Simulation summary

rev-vdW-DF2 gives NH2NH adsorbed on Ru(10-15) already carrying 8.9 NH adsorbates per square nanometre (A = 1.35 nm²) a minimum adsorbate–surface N–Ru distance of 2.04 Å, a r_max(N–H), adsorbate-internal bonds of 1.03 Å and an adsorbate N–N bond length of 1.42 Å.